First-principles data

At the DFT (r2SCAN) level, Fe substituting for Pt (Fe_Pt) in RhPtSi (space group F4̄3m) (on 1 of 8 sublattice sites) shows an energy of substitution of 1.59 eV.

At the DFT-PBEsol level, Rh₂Ni₃ (space group R3̄m) shows a bulk modulus of 240 GPa.

According to r2SCAN+SOC, Cd substituting for Bi (Cd_Bi) in Y₂Ge₂Bi (space group P4/mbm) (on 1 of 6 sublattice sites) has an electronic density of states near the Fermi level (within about 0.4 eV) of 0.450 states/eV per atom.

At the hybrid DFT (HSE06) level, a neutral Ge monovacancy (V_Ge) (site 9 of 9) in ordered Sn₀.₄₃₇₅Ge₀.₅₆₂₅ (space group P3m1) (48-atom supercell) (remark: doubtful: a missing or small moment may come from starting with too little spin, or none) shows a M_tot per cell of 0.000 Bohr magnetons and a largest single-site spin moment (m_max) of 0.000 Bohr magnetons.

According to DFT (r2SCAN), Pd₃S₂(101̄1) surface (space group R32) (d_slab = 13.1 Å) has a work function of 4.92 eV.

According to DFT (LDA), a 2D sheet of In₂SiS₃ (space group P1̄) (thickness 1 layer) has an IP of 5.15 eV.

At the DFT (r2SCAN) level, Ru₂Co₃(100) surface (space group C2/m) (d_slab = 10.9 Å) shows an electronic density of states near the Fermi level (within about 0.2 eV) of 1.067 states/eV per atom, a spin polarisation in the vicinity of the Fermi level of -12.79 % and a largest single-site spin moment (m_max) of 2.095 Bohr magnetons.

At the HISS level, a neutral Pt monovacancy (V_Pt) (site 1 of 5) in CoPt₅ (space group Amm2) (36-atom supercell) shows a M_tot per cell of 26.2 Bohr magnetons and a largest single-site spin moment (m_max) of 2.574 Bohr magnetons.

According to DFT (r2SCAN), a neutral Ga vacancy in CuGa4AlO8 (space group F-43m) (28-atom cell, from the pure elements) (remark: doubtful: a missing or small moment may come from starting with too little spin, or none) has an E_f of 4.34 eV.

At the DFT (r2SCAN) level, GdNbO₄(001) surface (space group P2/c) (d_slab = 10.6 Å) shows a largest single-site spin moment (m_max) of 6.941 Bohr magnetons.

According to optB86b-vdW, ScMnGe(001) surface (space group P4/nmm) (d_slab = 6.7 Å) has a magnetic moment per atom of 0.67 μB per atom.

At the DFT-PBEsol level, a neutral Y monovacancy (V_Y) (next to 10 Al, 2 Au, 3 Pd and 2 Y) in Y₂PdAuAl₄ (space group Amm2) (32-atom supercell) shows an electronic density of states near the Fermi level (within about 0.4 eV) of 0.408 states/eV per atom.

According to SevenNet-l3i5 (machine-learned potential), LiBa₂CuP₂(112̄0) surface (space group P6̄m2) (d_slab = 4.3 Å) has an E_surf of 0.49 J/m².

According to DFT (r2SCAN), L21 TiCu₂Al has an electronic density of states near the Fermi level (within about 0.4 eV) of 0.402 states/eV per atom.

At the DFT (r2SCAN) level, La substituting for Zr (site 1 of 2) in BaSr3Zr4O12 (space group Pm) (1 in 8) shows a M_tot per cell of 1 Bohr magnetons and a largest single-site spin moment (m_max) of 0.165 Bohr magnetons.

At the DFT-PBEsol level, the (101) surface of RuAl2 (space group I4/mmm) (5.9 Å film) shows a work function of 4.36 eV.

At the r2SCAN+D3(BJ) level, CdZn5Te6 (space group R3) shows a computed widest band gap in the vicinity of the Fermi level of 1.641 eV and a computed E_gap (HOMO-LUMO) of 1.641 eV.

According to DFT (r2SCAN), TcP₃ (space group Pnma) has a formation enthalpy of -0.53 eV per atom.

According to MACE-MPA-0 (machine-learned potential), a neutral Ti-on-Zn antisite defect (Ti_Zn) (next to 3 Ti and 8 Zn) in TiZn₆ (space group R3̄m) (28-site supercell, μ_Zn at the Zn-rich limit) has an E_f of 1.28 eV.

At the hybrid DFT (HSE06) level, Rh₃CuGa₄(100) surface (space group I4/mmm) (d_slab = 10.1 Å) shows an electronic density of states near the Fermi level (within about 0.2 eV) of 0.371 states/eV per atom.

At the DFT (LDA) level, K2NiF4-type Sr₂CrO₄(001) surface (d_slab = 18.8 Å) shows a work function of 2.73 eV.

At the r2SCAN+SOC level, Ga substituting for Sn (Ga_Sn) (site 4 of 6) in AuCuInSn₃ (space group P3m1) (on 1 of 18 sublattice sites) (remark: doubtful: it includes the strain energy of another functional's geometry) shows an energy of substitution of -0.10 eV.

At the SevenNet-l3i5 (machine-learned potential) level, Ta₂Co₂AlSb(110) surface (space group I4̄2d) (d_slab = 10.2 Å) shows an E_surf of 1.68 J/m².

According to hybrid DFT (HSE06), Rh₃Mg₂In (space group P4/mmm) has an electronic density of states near the Fermi level (within about 0.4 eV) of 0.308 states/eV per atom.

According to SCAN, a neutral Sn-on-Sb antisite in Cd2Sn2As3Sb (space group C2) (32-atom cell) (remark: doubtful) has a M_tot per cell of 0.093 Bohr magnetons and a largest single-site spin moment (m_max) of 0.025 Bohr magnetons.

At the hybrid DFT (HSE06) level, CuGaOS(001) surface (space group P2₁/c) (d_slab = 14.7 Å) shows a computed band gap of 1.85 eV.

At the DFT (r2SCAN) level, B on the Zn site in Ba2ZnO3 (space group C2/c) (site fraction 1/4) shows an energy of substitution of 0.05 eV.

According to hybrid DFT (HSE06), a neutral As interstitial (Asᵢ) in ordered Ga₀.₅Al₀.₅As (space group Pm) (48-atom supercell) has a computed widest band gap in the vicinity of the Fermi level of 0.693 eV, a computed E_gap (HOMO-LUMO) of 0.531 eV, a M_tot per cell of 1 Bohr magnetons and a largest single-site spin moment (m_max) of 0.178 Bohr magnetons.

At the hybrid DFT (HSE06) level, Heusler GdPd₂In(110) surface (d_slab = 7.1 Å) shows a work function of 3.43 eV.

At the DFT (r2SCAN) level, the (100) surface of Co4Ni3 (space group Immm) (6.1 Å film) shows a work function of 4.42 eV.

According to r2SCAN+rVV10, MnAsSe₂S₂ (space group P1̄) has an electronic density of states near the Fermi level (within about 0.4 eV) of 0.245 states/eV per atom, a spin polarisation in the vicinity of the Fermi level of 4.65 %, a largest single-site spin moment (m_max) of 3.050 Bohr magnetons and a mixing enthalpy with respect to C2/m MnAsSe₄ and C2/m MnAsS₄ of 7.285 meV atom⁻¹.

At the DFT (r2SCAN) level, Mn₂Cu₂N (space group P4/mmm) shows a magnetic moment per atom of 1.48 μB per atom.